nitrogen dangling bond with three Ga neighbours plus an added F atom, near the interface of an Al₂O₃ on GaN(0001) stack, d = 1.3 Å into GaN, interface 2: N-polar GaN(0001̄)/Al₂O₃
functional: HSE06
remark: one site in one model; a lower structure may be missing; the passivant doesn't stay bonded at the defect; the defect moves or rebonds away from this site; its depth differs with its charge; this method missed its lab check
transition level above valence band of GaN (-1/-2): 2.01 eV